Relaxed structures from a DFT study of interstitial H in amorphous In-Sn-Zn oxide (In:Sn:Zn = 1:1:1)

They can include metastable forms and reference structures, such as a clean host or a free molecule. Learned potentials proposed many of the starting structures, and made any amorphous part.

A periodic cell (HIn20O90Sn20Zn20, charge +1), relaxed in r2SCAN:
151
Lattice="12.3231 0 0 0 12.3231 0 0 0 12.3231" pbc="T T T"
O 1.088 6.433 0.109
O 0.801 10.542 0.092
O 10.393 10.792 0.056
Zn 8.687 11.794 0.333
Zn 2.541 11.351 0.428
Zn 10.389 2.085 0.623
In 5.397 5.207 0.586
O 5.343 3.13 0.786
O 7.6 4.875 0.774
O 2.212 1.196 0.9
In 7.347 2.737 1.108
O 10.483 5.636 1.069
O 5.64 7.33 1.073
O 8.588 8.331 1.1
O 2.5 8.431 1.097
O 11.887 0.296 1.21
O 8.832 1.224 1.39
In 4.33 1.346 1.38
O 11.749 8.585 1.357
O 6.241 0.551 1.532
O 2.665 4.739 1.454
Sn 11.724 10.626 1.643
O 11.61 2.974 1.793
In 8.753 6.35 1.856
In 5.766 10.7 1.905
O 3.725 11.231 1.913
O 7.933 11.024 2.019
Sn 0.714 1.638 2.199
In 2.173 6.681 2.277
Zn 11.329 4.743 2.548
O 4.987 5.265 2.751
Zn 8.604 9.381 2.931
Sn 7.651 0.509 3.023
Sn 5.586 7.327 3.165
O 0.782 10.074 3.232
O 10.502 10.302 3.209
O 7.339 2.715 3.315
O 0.136 6.349 3.252
O 6.451 9.166 3.274
Zn 2.816 9.954 3.281
O 4.133 1.881 3.405
In 3.312 3.911 3.383
O 7.353 6.211 3.443
O 3.681 8.052 3.419
O 1.419 2.987 3.54
In 11.511 8.215 3.462
O 9.698 4.756 3.695
O 9.543 7.588 3.657
O 0.513 0.571 3.963
O 2.519 5.735 4.129
O 6.087 12.018 4.148
In 6.218 4.39 4.225
O 9.122 0.785 4.264
In 9.192 2.926 4.638
In 11.904 11.126 4.673
O 3.276 11.259 4.738
Zn 0.725 5.52 4.876
Sn 4.425 0.615 4.967
Sn 8.905 6.127 5.033
Zn 6.481 10.261 5.067
O 5.451 6.665 5.158
Sn 0.735 2.15 5.296
O 11.088 2.444 5.318
O 4.368 4.04 5.254
O 8.342 10.515 5.33
In 3.385 7.022 5.532
O 11.452 8.807 5.541
O 7.65 4.58 5.695
O 2.327 8.865 5.754
O 2.835 1.636 5.997
O 0.834 4.053 6.001
O 8.091 7.693 6.056
O 5.219 9.221 6.086
In 8.924 0.106 6.246
O 10.806 11.388 6.337
O 10.242 5.541 6.437
O 5.643 1.889 6.454
Zn 0.647 8.278 6.55
In 9.542 9.261 6.452
Sn 3.473 10.302 6.54
O 8.671 2.224 6.591
O 1.554 6.468 6.723
O 4.819 11.799 6.711
Sn 6.185 7.591 6.824
Sn 4.026 3.104 6.988
O 0.355 1.231 7.054
Zn 10.79 2.201 7.243
In 7.168 3.43 7.49
O 4.312 6.955 7.653
O 2.095 11.442 7.75
O 7.551 12.02 7.759
Sn 0.926 4.824 7.863
Sn 2.004 1.12 8.124
O 2.287 3.304 8.064
O 5.242 4.193 8.1
Sn 5.737 0.524 8.158
O 6.924 6.387 8.311
O 7.016 9.072 8.269
Zn 11.136 11.507 8.252
O 11.563 3.609 8.428
Sn 10.187 5.273 8.428
O 0.86 8.703 8.432
O 3.488 9.418 8.422
O 9.655 10.098 8.398
O 10.095 0.831 8.454
Zn 2.553 7.496 8.549
O 3.957 1.445 8.607
O 9.728 7.334 8.602
O 12.027 6.098 8.821
O 8.548 4.071 8.917
Zn 11.52 8.021 9.17
Zn 5.228 9.387 9.18
O 6.691 1.956 9.25
H 2.868 4.739 9.304
Sn 7.974 10.785 9.315
O 2.331 5.557 9.386
Sn 7.978 7.698 9.447
Sn 1.872 10.251 9.446
In 5.127 5.892 9.45
O 5.856 11.232 9.526
O 12.292 10.945 9.681
In 8.827 1.633 9.891
O 1.152 1.247 9.985
Zn 12.117 2.735 10.153
O 5.442 7.878 10.343
O 10.052 5.119 10.502
Zn 5.258 2.713 10.704
O 2.25 8.571 10.683
O 8.23 9.282 10.725
O 6.11 4.545 10.784
O 2.922 11.331 10.808
O 8.359 12.103 10.77
O 3.333 3.358 10.921
Sn 8.134 4.724 11.012
Zn 2.718 1.511 11.105
O 10.837 1.588 11.123
O 7.875 6.711 11.145
O 11.444 7.996 11.124
Zn 4.918 11.488 11.201
O 0.486 4.103 11.308
In 11.855 12.111 11.3
O 4.575 1 11.585
O 8.43 2.83 11.57
O 3.919 6.041 11.57
In 11.55 5.78 11.67
Sn 2.296 4.818 11.768
In 4.084 8.18 11.981
Zn 9.892 8.883 12.053
Sn 0.86 8.449 12.184
Zn 6.998 8.389 12.228
O 5.481 9.896 12.28

A periodic cell (HIn20O90Sn20Zn20, charge +1), relaxed in HSE06:
151
Lattice="12.3231 0 0 0 12.3231 0 0 0 12.3231" pbc="T T T"
O 1.05 6.417 0.121
O 0.785 10.533 0.111
O 10.396 10.799 0.079
Zn 8.665 11.775 0.332
Zn 2.538 11.34 0.443
In 5.418 5.219 0.566
Zn 10.483 1.946 0.742
O 5.414 3.134 0.744
O 7.621 4.923 0.714
O 2.238 1.179 0.952
In 7.423 2.818 1.084
O 10.488 5.625 1.097
O 5.651 7.333 1.068
O 8.58 8.322 1.073
O 2.472 8.381 1.114
O 11.908 0.284 1.267
O 8.793 1.233 1.356
In 4.358 1.396 1.368
O 11.745 8.588 1.375
O 6.19 0.484 1.532
O 2.561 4.687 1.524
Sn 11.729 10.614 1.659
In 8.761 6.363 1.847
O 11.664 2.942 1.857
In 5.751 10.667 1.854
O 3.716 11.135 1.917
O 7.913 11.034 2.019
Sn 0.762 1.611 2.258
In 2.161 6.654 2.299
Zn 11.333 4.731 2.572
O 4.984 5.254 2.725
Zn 8.596 9.384 2.902
Sn 7.6 0.532 2.989
Sn 5.584 7.32 3.143
O 6.433 9.165 3.245
O 10.494 10.296 3.206
O 7.336 2.729 3.264
O 0.146 6.364 3.288
Zn 2.81 9.952 3.308
O 0.759 10.082 3.25
O 4.146 1.88 3.399
In 3.31 3.907 3.417
O 7.354 6.204 3.418
O 3.685 8.029 3.418
In 11.502 8.213 3.472
O 1.453 2.945 3.6
O 9.547 7.565 3.649
O 9.697 4.729 3.712
O 0.516 0.562 4.008
O 9.067 0.802 4.229
In 6.227 4.389 4.193
O 2.535 5.731 4.153
O 6.104 12.071 4.191
In 9.198 2.914 4.649
In 11.871 11.133 4.671
O 3.294 11.269 4.76
Zn 0.749 5.549 4.924
Sn 4.424 0.624 4.973
Sn 8.9 6.111 5.022
Zn 6.469 10.277 5.021
O 5.464 6.692 5.13
O 4.405 4.022 5.243
Sn 0.725 2.152 5.33
O 11.081 2.407 5.337
O 8.335 10.5 5.325
In 3.401 7.049 5.512
O 11.451 8.833 5.543
O 7.653 4.556 5.662
O 2.353 8.884 5.765
O 2.861 1.645 6.005
O 0.8 4.053 6.025
O 8.103 7.691 6.04
O 5.231 9.248 6.088
In 8.881 0.091 6.19
O 10.778 11.435 6.325
O 10.224 5.547 6.427
In 9.541 9.263 6.436
O 5.656 1.889 6.46
Zn 0.663 8.302 6.546
O 8.678 2.197 6.589
Sn 3.485 10.321 6.559
O 1.56 6.473 6.714
O 4.816 11.818 6.723
Sn 6.193 7.619 6.783
Sn 4.051 3.102 6.981
O 0.388 1.24 7.077
Zn 10.792 2.189 7.268
In 7.188 3.413 7.472
O 4.33 6.971 7.596
O 2.125 11.456 7.779
O 7.562 12.036 7.757
Sn 0.954 4.82 7.873
O 2.319 3.315 8.046
Sn 2.034 1.132 8.134
O 5.273 4.202 8.061
Sn 5.748 0.537 8.151
O 6.931 6.442 8.265
O 7.01 9.081 8.272
Zn 11.103 11.52 8.254
O 11.57 3.619 8.444
Sn 10.213 5.281 8.408
O 0.877 8.711 8.431
O 3.484 9.422 8.428
O 9.625 10.108 8.369
O 10.13 0.87 8.54
Zn 2.574 7.501 8.512
O 3.978 1.462 8.603
O 9.774 7.348 8.566
O 12.045 6.091 8.789
O 8.527 4.172 8.869
O 6.713 1.959 9.232
Zn 11.57 7.993 9.197
Zn 5.225 9.371 9.192
H 2.88 4.754 9.347
Sn 7.952 10.78 9.292
O 2.354 5.576 9.363
In 5.163 5.906 9.371
Sn 8.037 7.716 9.381
Sn 1.872 10.252 9.456
O 5.853 11.237 9.506
O 12.296 10.952 9.674
In 8.811 1.59 9.93
O 1.172 1.259 9.974
Zn 12.102 2.709 10.171
O 5.318 7.832 10.323
O 10.034 5.176 10.484
Zn 5.25 2.733 10.737
O 2.216 8.602 10.718
O 8.236 9.273 10.687
O 6.076 4.584 10.751
O 2.905 11.332 10.819
O 8.338 12.066 10.765
Sn 8.11 4.749 10.931
O 3.309 3.368 10.976
Zn 2.708 1.516 11.123
O 7.822 6.726 11.054
O 11.443 7.986 11.143
O 10.856 1.55 11.198
Zn 4.899 11.493 11.175
O 0.476 4.108 11.305
In 11.847 12.071 11.307
O 8.374 2.867 11.494
O 4.563 1.004 11.59
In 11.528 5.754 11.692
O 3.856 6.026 11.704
Sn 2.266 4.799 11.843
In 4.047 8.154 11.994
Zn 9.888 8.895 12.038
Sn 0.845 8.43 12.208
Zn 6.989 8.357 12.179
O 5.464 9.871 12.238

A periodic cell (HIn20O90Sn20Zn20, charge -1), relaxed in r2SCAN:
151
Lattice="12.3231 0 0 0 12.3231 0 0 0 12.3231" pbc="T T T"
O 1.054 6.491 0.011
O 5.504 9.898 0.004
O 10.552 10.915 0.113
O 0.814 10.55 0.218
Zn 8.844 11.861 0.313
O 1.388 0.884 0.438
Zn 10.368 2.316 0.499
Zn 2.537 11.346 0.487
In 5.388 5.179 0.586
O 7.598 4.851 0.762
O 10.461 5.482 0.984
O 5.676 7.321 1.085
O 8.631 8.306 1.059
O 2.509 8.458 1.06
In 4.533 1.329 1.177
In 7.437 2.728 1.16
O 5.413 3.19 1.203
O 11.652 8.54 1.311
O 8.995 1.259 1.432
O 2.607 4.907 1.377
O 6.447 0.655 1.483
O 11.697 2.989 1.672
O 3.929 11.647 1.709
In 8.805 6.332 1.81
Sn 11.752 10.533 1.783
In 5.825 10.705 1.949
O 8.017 10.99 1.918
O 11.646 0.17 2.207
Sn 0.75 1.681 2.262
In 2.142 6.773 2.297
O 2.936 2.001 2.422
Zn 11.411 4.742 2.494
O 4.957 5.313 2.759
Zn 8.669 9.318 2.84
Sn 7.814 0.434 2.979
H 3.137 1.45 3.218
In 3.193 4.063 3.234
O 0.139 6.369 3.208
Sn 5.616 7.284 3.169
O 0.748 9.778 3.241
O 6.543 9.092 3.254
O 10.451 10.221 3.323
O 7.474 2.619 3.385
O 7.389 6.119 3.401
O 3.712 8.002 3.419
O 9.575 7.492 3.589
In 11.536 8.261 3.632
O 1.155 3.36 3.671
O 9.81 4.691 3.718
Zn 2.578 9.635 3.727
O 6.279 11.782 3.965
O 0.961 0.719 4.093
In 6.235 4.313 4.133
O 2.487 5.795 4.216
O 9.221 0.647 4.327
In 11.283 12.163 4.361
In 9.27 2.917 4.685
Zn 0.67 5.326 4.745
O 3.484 11.029 4.687
Sn 4.557 0.465 4.773
O 4.376 3.75 5.007
Sn 8.926 6.085 5.005
Zn 6.583 10.129 5.063
O 11.169 2.082 5.174
O 5.474 6.605 5.16
Sn 0.862 2.284 5.421
O 8.363 10.511 5.526
O 7.627 4.53 5.639
In 3.42 6.991 5.635
O 11.318 8.26 5.747
O 2.357 8.867 5.738
O 8.108 7.65 6.021
O 2.799 1.688 6.125
O 5.295 9.182 6.136
O 0.636 4.167 6.19
O 10.88 11.377 6.252
In 8.976 0.068 6.423
O 10.111 5.305 6.449
In 9.628 9.22 6.492
O 5.844 1.966 6.62
O 8.808 2.224 6.604
Zn 0.685 8.256 6.564
Sn 3.561 10.297 6.572
O 4.895 11.842 6.657
Sn 6.243 7.51 6.842
Sn 4.114 3.07 6.921
O 1.736 6.536 6.941
O 0.354 1.301 7.14
Zn 10.851 2.21 7.281
In 7.22 3.443 7.481
O 4.398 6.997 7.644
O 2.221 11.501 7.767
O 7.578 12.015 7.86
O 5.253 4.228 8.042
Sn 2.069 1.185 8.122
O 2.384 3.35 8.067
Sn 1.115 4.915 8.052
Sn 5.779 0.525 8.176
Zn 11.254 11.525 8.205
O 7.088 9.039 8.302
O 10.099 0.79 8.435
Sn 10.228 5.246 8.428
O 6.934 6.322 8.369
O 0.802 8.828 8.413
O 3.486 9.395 8.422
O 9.745 10.127 8.422
O 11.555 3.617 8.483
O 9.719 7.326 8.545
O 4.043 1.492 8.659
Zn 2.497 7.524 8.681
O 12.041 6.129 8.855
O 8.581 3.972 8.959
Zn 11.481 8.087 9.12
Zn 5.258 9.352 9.138
O 6.74 1.936 9.309
In 4.942 5.856 9.45
Sn 1.888 10.299 9.432
Sn 8.028 10.737 9.354
O 2.483 5.706 9.508
Sn 7.993 7.639 9.479
O 5.859 11.194 9.528
O 0.038 11.067 9.719
O 1.207 1.312 9.943
In 8.86 1.613 9.896
Zn 12.136 2.727 10.137
O 5.409 7.881 10.33
Zn 5.134 2.693 10.388
O 9.966 5.254 10.477
O 2.228 8.633 10.68
O 8.292 9.245 10.75
O 6.054 4.465 10.786
O 2.921 11.327 10.84
O 8.37 12.094 10.784
Sn 8.08 4.696 10.986
O 10.905 1.546 11.136
O 11.431 8.065 11.069
Zn 2.63 1.553 11.227
O 3.375 3.328 11.207
O 0.491 4.184 11.176
O 7.777 6.678 11.176
Zn 4.895 11.455 11.187
In 12.155 12.225 11.407
O 4.594 1.024 11.468
O 8.575 2.844 11.623
Sn 2.302 4.96 11.567
In 11.535 5.835 11.597
O 3.993 6.08 11.611
In 4.103 8.2 11.99
Zn 9.97 8.981 12.09
Zn 7.01 8.375 12.243
Sn 0.831 8.489 12.176

A periodic cell (HIn20O90Sn20Zn20, charge -1), relaxed in HSE06:
151
Lattice="12.3231 0 0 0 12.3231 0 0 0 12.3231" pbc="T T T"
O 5.488 9.885 0.006
O 10.561 10.91 0.131
O 0.814 10.54 0.236
Zn 8.848 11.849 0.312
O 1.378 0.881 0.452
Zn 10.403 2.266 0.528
Zn 2.534 11.36 0.482
In 5.407 5.179 0.572
O 7.617 4.853 0.739
O 10.474 5.5 1.025
In 7.45 2.736 1.141
O 5.436 3.189 1.145
O 5.678 7.305 1.083
O 8.626 8.286 1.052
O 2.503 8.426 1.056
In 4.548 1.337 1.175
O 11.657 8.542 1.312
O 8.986 1.261 1.425
O 2.585 4.916 1.397
O 6.454 0.672 1.475
O 11.712 2.975 1.703
O 3.947 11.658 1.693
In 8.801 6.326 1.82
Sn 11.761 10.523 1.797
In 5.823 10.703 1.935
O 8 11 1.915
O 11.662 0.155 2.228
Sn 0.762 1.674 2.276
In 2.145 6.769 2.312
O 2.948 2.008 2.412
Zn 11.413 4.739 2.528
O 4.972 5.294 2.752
Zn 8.668 9.317 2.812
Sn 7.798 0.443 2.966
H 3.144 1.464 3.204
In 3.195 4.069 3.241
O 0.159 6.378 3.239
Sn 5.61 7.274 3.16
O 6.523 9.085 3.234
O 0.745 9.751 3.239
O 10.449 10.209 3.313
O 7.477 2.628 3.367
O 7.385 6.121 3.4
O 3.713 7.992 3.408
O 9.578 7.47 3.601
In 11.526 8.254 3.631
O 1.18 3.348 3.685
O 9.805 4.68 3.748
Zn 2.571 9.626 3.755
O 6.27 11.787 3.941
O 0.956 0.73 4.096
In 6.242 4.306 4.125
O 2.514 5.797 4.227
O 9.197 0.655 4.315
In 11.266 12.196 4.361
In 9.266 2.908 4.684
O 3.479 11.026 4.707
Sn 4.549 0.453 4.768
Zn 0.71 5.354 4.79
O 4.392 3.743 5.002
Sn 8.916 6.08 5.016
Zn 6.576 10.13 5.034
O 11.169 2.075 5.165
O 5.472 6.641 5.152
Sn 0.862 2.288 5.423
O 8.347 10.527 5.529
O 7.615 4.534 5.634
In 3.428 6.999 5.642
O 11.325 8.31 5.741
O 2.38 8.869 5.757
O 8.111 7.654 6.027
O 2.794 1.704 6.127
O 0.621 4.155 6.202
O 5.306 9.204 6.154
O 10.853 11.419 6.242
In 8.951 0.078 6.417
O 10.09 5.331 6.467
In 9.627 9.248 6.457
O 5.854 1.972 6.636
O 8.805 2.225 6.594
Zn 0.692 8.273 6.569
Sn 3.57 10.307 6.588
O 4.891 11.856 6.659
Sn 6.24 7.528 6.831
Sn 4.125 3.063 6.913
O 1.727 6.526 6.916
O 0.367 1.308 7.133
Zn 10.857 2.203 7.285
In 7.219 3.449 7.475
O 4.397 7.01 7.631
O 2.232 11.508 7.779
O 7.575 12.024 7.867
O 2.398 3.361 8.049
O 5.254 4.236 8.02
Sn 1.131 4.913 8.044
Sn 2.077 1.192 8.113
Sn 5.779 0.534 8.175
Zn 11.217 11.53 8.22
O 7.083 9.043 8.314
Sn 10.238 5.236 8.437
O 6.913 6.361 8.354
O 0.811 8.824 8.423
O 3.483 9.408 8.427
O 9.717 10.129 8.392
O 10.082 0.809 8.453
O 11.546 3.61 8.49
O 4.045 1.497 8.64
O 9.734 7.298 8.58
Zn 2.494 7.527 8.682
O 12.052 6.107 8.827
O 8.555 4.037 8.939
Zn 11.509 8.043 9.143
Zn 5.255 9.344 9.148
O 6.742 1.932 9.31
Sn 8.011 10.725 9.339
In 4.951 5.861 9.431
Sn 1.886 10.302 9.434
O 2.488 5.709 9.503
Sn 8.007 7.639 9.456
O 5.855 11.2 9.521
O 0.045 11.075 9.719
O 1.218 1.319 9.924
In 8.836 1.58 9.911
Zn 12.134 2.724 10.147
O 5.373 7.868 10.336
Zn 5.132 2.701 10.406
O 9.991 5.207 10.492
O 2.213 8.651 10.693
O 8.29 9.234 10.729
O 6.057 4.482 10.768
O 2.91 11.322 10.838
O 8.37 12.063 10.775
Sn 8.084 4.692 10.96
O 7.787 6.668 11.134
O 11.438 8.046 11.086
O 10.923 1.522 11.16
Zn 2.617 1.567 11.226
O 3.363 3.339 11.215
O 0.499 4.184 11.188
Zn 4.883 11.456 11.178
In 12.161 12.203 11.417
O 4.574 1.026 11.475
O 8.553 2.838 11.592
Sn 2.301 4.965 11.575
In 11.53 5.812 11.632
O 3.987 6.068 11.631
In 4.093 8.181 11.997
Zn 9.978 8.972 12.094
Zn 7.006 8.353 12.22
Sn 0.83 8.48 12.184
O 1.05 6.488 12.313

A periodic cell (HIn20O90Sn20Zn20, charge -1), relaxed in r2SCAN:
151
Lattice="12.3231 0 0 0 12.3231 0 0 0 12.3231" pbc="T T T"
O 1.075 6.44 0.05
O 0.778 10.571 0.049
O 10.397 10.833 0.112
Zn 2.53 11.345 0.383
Zn 8.676 11.808 0.4
In 5.387 5.19 0.552
Zn 10.458 1.994 0.8
O 7.619 4.856 0.78
O 2.238 1.234 0.86
O 5.333 3.163 0.957
O 10.531 5.675 1.048
In 7.347 2.709 1.134
O 5.648 7.32 1.052
O 2.492 8.424 1.085
O 8.575 8.352 1.11
O 11.914 0.336 1.319
In 4.359 1.337 1.337
O 11.652 8.606 1.322
O 8.838 1.215 1.422
O 2.714 4.798 1.372
O 6.298 0.628 1.571
Sn 11.798 10.635 1.683
O 11.674 3.04 1.838
In 8.791 6.363 1.832
In 5.739 10.703 1.926
O 3.683 11.241 1.869
O 7.913 11.048 2.092
Sn 0.814 1.731 2.185
In 2.185 6.675 2.281
Zn 11.428 4.861 2.536
O 5.05 5.276 2.749
Zn 8.605 9.378 2.947
Sn 5.605 7.29 3.145
O 0.799 9.934 3.116
Sn 7.613 0.514 3.153
O 6.48 9.093 3.227
Zn 2.75 9.91 3.231
O 10.525 10.436 3.245
O 7.475 2.761 3.342
In 3.396 3.943 3.306
O 0.188 6.44 3.301
O 4.072 1.824 3.361
O 7.426 6.205 3.444
O 3.702 8.036 3.408
O 1.488 3.085 3.548
O 9.604 7.638 3.625
In 11.598 8.376 3.58
O 9.829 4.794 3.734
O 0.697 0.634 3.922
O 5.769 11.725 3.891
O 9.412 0.775 4.072
In 6.299 4.403 4.225
O 2.561 5.713 4.151
In 11.216 12.093 4.441
In 9.322 2.969 4.633
O 3.115 11.181 4.747
Sn 4.288 0.474 4.831
Zn 0.764 5.573 4.947
H 7.199 0.77 4.958
Sn 8.988 6.174 5.043
Zn 6.375 10.165 4.983
O 5.48 6.636 5.137
O 11.197 2.194 5.239
O 4.447 3.958 5.2
O 8.235 10.504 5.223
Sn 0.893 2.22 5.327
In 3.399 7.03 5.548
O 7.724 4.584 5.695
O 11.297 8.504 5.689
O 2.29 8.823 5.772
O 2.893 1.618 5.95
In 8.649 0.142 6.112
O 0.775 4.083 6.074
O 8.098 7.699 6.065
O 5.171 9.179 6.097
O 10.582 11.462 6.287
In 9.517 9.345 6.392
O 5.749 1.907 6.549
O 10.245 5.455 6.462
Sn 3.422 10.274 6.547
O 8.814 2.229 6.572
Zn 0.611 8.292 6.574
O 4.815 11.795 6.619
O 1.548 6.461 6.754
Sn 6.184 7.545 6.824
O 0.413 1.209 7.029
Sn 4.082 3.062 6.963
Zn 10.856 2.142 7.251
In 7.197 3.415 7.462
O 4.302 6.97 7.592
O 2.128 11.453 7.782
O 7.586 12.02 7.821
O 2.323 3.236 8.012
Sn 1.065 4.849 7.999
Sn 5.733 0.492 8.129
O 5.257 4.168 8.083
Sn 1.999 1.119 8.189
Zn 11.047 11.528 8.198
O 6.841 6.344 8.333
O 7.012 9.047 8.258
O 11.617 3.588 8.426
O 3.438 9.388 8.429
O 9.654 10.058 8.397
Sn 10.219 5.21 8.454
O 0.796 8.731 8.457
O 10.226 0.914 8.634
O 3.968 1.395 8.61
Zn 2.474 7.493 8.617
O 9.675 7.228 8.69
O 8.531 4.056 8.907
O 12.036 6.075 8.914
Zn 11.442 8.019 9.145
Zn 5.199 9.342 9.14
O 6.689 1.912 9.251
Sn 7.967 10.723 9.339
O 2.457 5.67 9.4
In 4.889 5.818 9.414
Sn 7.894 7.629 9.47
Sn 1.828 10.264 9.457
O 5.832 11.193 9.489
O 12.26 11.01 9.633
In 8.797 1.589 9.938
O 1.145 1.268 10.025
Zn 12.037 2.716 10.173
O 5.447 7.863 10.321
O 10.058 4.944 10.538
Zn 5.277 2.696 10.576
O 2.228 8.631 10.716
O 8.208 9.232 10.728
O 6.062 4.554 10.774
O 2.918 11.366 10.778
O 8.349 12.042 10.8
O 3.408 3.344 10.986
Sn 8.094 4.686 11.002
Zn 2.721 1.551 11.136
O 11.423 8.01 11.104
O 0.521 4.112 11.229
O 7.916 6.673 11.186
Zn 4.916 11.487 11.172
O 10.825 1.608 11.257
In 11.789 12.105 11.291
O 8.261 2.778 11.536
O 4.624 1.004 11.567
Sn 2.325 4.897 11.566
In 11.552 5.777 11.599
O 3.951 6.094 11.564
In 4.089 8.201 11.972
Zn 9.942 8.885 12.136
Sn 0.825 8.448 12.2
Zn 7.001 8.383 12.237
O 5.482 9.915 12.286

A periodic cell (HIn20O90Sn20Zn20, charge -1), relaxed in HSE06:
151
Lattice="12.3231 0 0 0 12.3231 0 0 0 12.3231" pbc="T T T"
O 1.062 6.427 0.037
O 0.763 10.556 0.071
O 10.393 10.823 0.14
Zn 2.519 11.346 0.401
Zn 8.665 11.797 0.402
In 5.421 5.2 0.538
O 7.639 4.876 0.744
Zn 10.5 1.938 0.828
O 2.25 1.224 0.895
O 5.395 3.161 0.872
In 7.398 2.742 1.112
O 10.527 5.66 1.069
O 5.649 7.31 1.054
O 8.563 8.332 1.097
O 2.474 8.375 1.089
In 4.382 1.384 1.318
O 11.642 8.601 1.326
O 11.932 0.309 1.369
O 8.829 1.218 1.403
O 2.659 4.774 1.411
O 6.287 0.625 1.572
Sn 11.803 10.616 1.705
In 8.791 6.362 1.834
O 11.7 3.011 1.862
In 5.723 10.705 1.923
O 3.668 11.177 1.884
O 7.894 11.057 2.101
Sn 0.832 1.71 2.216
In 2.18 6.654 2.3
Zn 11.418 4.841 2.556
O 5.053 5.254 2.735
Zn 8.586 9.37 2.926
Sn 7.6 0.529 3.132
Sn 5.6 7.28 3.135
O 0.79 9.886 3.114
O 6.461 9.087 3.215
Zn 2.742 9.889 3.239
O 4.067 1.82 3.338
O 7.484 2.776 3.31
In 3.387 3.946 3.333
O 0.195 6.437 3.315
O 10.532 10.444 3.255
O 7.421 6.204 3.432
O 3.701 8.009 3.402
O 1.501 3.056 3.574
O 9.601 7.625 3.63
In 11.588 8.361 3.585
O 9.82 4.783 3.756
O 0.679 0.633 3.949
O 5.737 11.729 3.884
O 9.392 0.791 4.061
In 6.312 4.395 4.202
O 2.572 5.711 4.173
In 11.186 12.117 4.44
In 9.321 2.964 4.64
Sn 4.24 0.451 4.791
O 3.089 11.167 4.765
H 7.173 0.788 4.915
Zn 0.777 5.586 4.973
Sn 8.973 6.17 5.046
Zn 6.368 10.177 4.961
O 5.481 6.669 5.127
O 11.194 2.19 5.247
O 4.482 3.933 5.184
O 8.226 10.518 5.238
Sn 0.886 2.226 5.342
In 3.408 7.043 5.547
O 7.712 4.59 5.681
O 11.305 8.538 5.685
O 2.323 8.83 5.799
O 2.914 1.631 5.928
In 8.622 0.152 6.101
O 0.756 4.082 6.085
O 8.101 7.705 6.063
O 5.188 9.212 6.123
O 10.56 11.501 6.284
In 9.521 9.364 6.373
O 10.223 5.468 6.462
O 5.798 1.937 6.592
O 8.806 2.23 6.562
Zn 0.625 8.319 6.572
Sn 3.438 10.29 6.568
O 4.799 11.838 6.603
O 1.557 6.462 6.749
Sn 6.184 7.564 6.811
O 0.439 1.22 7.031
Sn 4.115 3.058 6.952
Zn 10.859 2.145 7.261
In 7.205 3.434 7.461
O 4.313 6.989 7.572
O 2.147 11.465 7.801
O 7.579 12.036 7.821
O 2.351 3.247 7.971
Sn 1.093 4.848 7.995
Sn 5.739 0.512 8.125
O 5.265 4.197 8.058
Sn 2.024 1.13 8.176
Zn 11.014 11.543 8.21
O 6.839 6.39 8.323
O 7.007 9.05 8.268
O 11.624 3.593 8.436
Sn 10.246 5.215 8.442
O 3.435 9.404 8.44
O 9.617 10.079 8.371
O 0.811 8.741 8.458
O 3.98 1.409 8.587
Zn 2.484 7.497 8.602
O 10.219 0.941 8.66
O 9.717 7.236 8.668
O 8.529 4.118 8.884
O 12.06 6.061 8.877
Zn 5.198 9.329 9.148
Zn 11.493 7.983 9.171
O 6.691 1.908 9.277
Sn 7.941 10.722 9.323
O 2.481 5.671 9.392
In 4.893 5.831 9.397
Sn 7.951 7.641 9.423
Sn 1.828 10.269 9.464
O 5.825 11.2 9.474
O 12.263 11.017 9.634
O 1.179 1.28 9.991
In 8.773 1.561 9.95
Zn 12.054 2.688 10.176
O 5.358 7.846 10.328
O 10.052 5.003 10.521
Zn 5.279 2.705 10.625
O 2.201 8.653 10.738
O 8.199 9.228 10.698
O 6.063 4.574 10.752
O 2.901 11.359 10.794
O 8.347 12.019 10.792
O 3.394 3.338 11.027
Sn 8.092 4.705 10.954
Zn 2.714 1.541 11.144
O 7.885 6.682 11.127
O 11.428 7.99 11.122
O 0.524 4.111 11.227
Zn 4.901 11.471 11.161
O 10.868 1.562 11.285
In 11.767 12.05 11.308
O 8.296 2.81 11.507
O 4.609 0.987 11.576
Sn 2.32 4.884 11.603
In 11.547 5.746 11.631
O 3.933 6.068 11.619
In 4.064 8.181 11.987
Sn 0.816 8.431 12.214
Zn 6.989 8.365 12.2
Zn 9.952 8.872 12.153
O 5.468 9.902 12.29
